r2SCAN+rVV10 run on H-covered Ge(110) surface, apart from the reacting sites, reaction GeH4(g) → GeH3* + H* (dissociative adsorption) at two bonded surface atoms (bare Ge and bare Ge), surface cell area 1.36 nm² finished: TS distance between the two Ge atoms that become bonded = 2.96 Å, d(H–Ge) at the TS (bond formed) = 1.64 Å, R(Ge-H) in the transition-state geometry, bond broken = 1.92 Å, lower bound on the TS imaginary frequency = 373 cm⁻¹
rev-vdW-DF2 run on saturated AlN(10-10) with one Al–NH2 bond per topmost Al and one N–H bond per topmost N, band of the antisymmetric deformation of CH3 bonded to C (mixed with the antisymmetric deformation of CH3 bonded to N; scissor of CH2 bonded to C and N; 5 modes per cell) at the reacting site after the step N-H* + Hf(NEtMe)4 → N-Hf(NEtMe)3* + HNEtMe, 0.9 nm² supercell (remark: not checked against measurements; the product may have lower forms) finished: infrared band strength per cell for out-of-plane polarisation = 3.2 km/mol
PBE0-D3(BJ) on r2SCAN+rVV10 geometries run on phosphosilicate glass (PSG) with P:Si = 1:8 (Si32P4O74 model), one H2 molecule, bottleneck geometry for a single cell: centre to nearest atom of the empty glass 1.42 Å, ring composition 9 Si, 2 P and 11 O, shortest guest–glass separation H···O 1.98 Å (remark: not checked against measurements; the glass is a bond-switching model) finished: activation energy for permeation, from the gas phase to the top of the easiest path through the glass = 0.50 eV, migration energy E_m (deepest site to the peak of the lowest-barrier path across the glass) = 0.65 eV
transition-state theory on optB88-vdW//r2SCAN+rVV10 run on methylated a-SiO2 (SiOCH model) with 2.8 Si-CH3 and 1.4 OH per nm², reaction [CHO2]* + Ru(EtCp)2 → EtCp* + [CHO2]Ru(EtCp) (Ru(EtCp)2 = bis(ethylcyclopentadienyl)ruthenium) at a full inhibitor layer of HCOOH (bound by HCOOH + OH* → CHO2* + H2O; 1.4 per nm²), supercell area 1.45 nm², p_gas = 10 Pa (remark: not checked against measurements; from a constrained structure, not a true saddle; one patch of a glass that a learned potential made; the slab may have a lower form; with estimated vibrations) finished: log10 of net reaction events per site per second at 150 °C, disregarding competing reactions = -29.4, log10 of net reaction events per site per second at 250 °C, disregarding competing reactions = -24.0, log10 of net reaction events per site per second at 350 °C, disregarding competing reactions = -20.3
r2SCAN run on amorphous InGaZnO4 with a low mass density of 5.53 g cm⁻³, O atom (of a hydroxyl; neighbours In at 2.10 Å (which has 5 O), In at 2.10 Å (6 O); H at 0.990 Å; 0.99 Å from the defect) at interstitial H (charge +1; as a hydroxyl; nearest metals Ga at 2.5 Å, In at 2.7 Å, In at 2.7 Å, In at 2.8 Å and Zn at 3.1 Å) (remark: not checked against measurements; a learned potential made the glass; without the cell's charged background, about 0.2 eV higher per unit of positive charge; with the core hole its sign may differ) finished: initial-state O 1s binding energy relative to the average for oxygen in the defect-free film = 0.33 eV, initial-state oxygen 1s core-electron binding energy minus that of the same atom without the defect = 0.37 eV
r2SCAN run on amorphous In-Ga-Zn oxide (In:Ga:Zn = 10:1:1), In atom (bonded to 5 O; 3.63 Å from the defect) at an O vacancy (charge 0; the missing O was bonded to 3 In; nearest metals In at 1.8 Å, In at 2.3 Å, In at 2.3 Å, In at 3.1 Å and In at 3.6 Å) (remark: not checked against measurements; a learned potential made the glass; it may ionize in a larger cell; with the core hole its sign may differ) finished: initial-state In 1s binding energy relative to the average for indium in the defect-free film = -0.14 eV, initial-state indium 1s core-electron binding energy minus that of the same atom without the defect = -0.16 eV
HSE06 run on wz-AlN containing substitutional C and O at anion-site fractions of 2.08% and 2.08%, respectively, σ = 0, Al48CN46O supercell (remark: the same calculation in r2SCAN+rVV10 missed its lab check) finished: ε∞ (E ⊥ c) = 4.14, ε_∞,∥ = 4.33
HSE06 run on a-In2O3 containing one V_O, mean over 8 sites with 3 In around the O site, Fermi level at the conduction band minimum, against ½O2 (remark: a learned potential made the glass; not checked against measurements; some of its traps are shallow in r2SCAN, and may ionise in a larger cell) finished: formation energy of the defect in the 0 charge state = 3.09 eV
HSE06 ΔSCF on r2SCAN geometries run on 4H-SiC, V_{C}–F_{C} pair, 4H polytype, charge +1, on the C site with 4 Si at 1.89 Å and the C site with 4 Si at 1.88 to 1.90 Å, atom: F with 1 Si at 1.64 Å, part of the defect (remark: such values missed their lab check, which had only other elements) finished: F 1s binding energy minus that of fluorine substituting for carbon in charge state +1 = -0.82 eV
HSE06 + Boltzmann transport with a constant mean free path run on tetragonal LuAg2 (space group I4/mmm), r²SCAN geometry (remark: the same calculation in r2SCAN missed its lab check) finished: apparent charge-carrier density from the modulus of the mean Hall constant at 295 K = 8.34 ×10²² cm⁻³, 295 K Hall mobility per nm of MFP = 0.459 cm² V⁻¹ s⁻¹
r2SCAN+rVV10 run on uncovered Si0.25Ge0.75(001) growth surface with 2×1 surface symmetry, reaction SiH3CH3(g) → SiH2CH3* + H* (dissociative adsorption) at the two atoms of one dimer (bare Si and bare Si), surface cell area 2.51 nm² (remark: one random arrangement of the alloy) finished: zero-point energy correction to the activation energy from the adsorbed state = -0.01 eV, change in the transition-state energy on including ZPE, versus separated reactants = 0.01 eV, ZPE correction to the adsorption energy of the unreacted adsorbed state = 0.02 eV, change in zero-point energy from the separated reactants to the product = 0.04 eV
HSE06 on r2SCAN+rVV10 geometries run on (31-40)-oriented 180° domain wall in CuI with the wurtzite structure, IDB*, kink density 1 per 3.5 cells, wall displacement via kink migration, ε_xx = ε_yy = -3% with z along the polar axis (remark: not checked against measurements; a lower form on the path isn't counted) finished: E_DW = 66.8 mJ/m², domain-wall migration barrier per unit area = 30.3 mJ/m²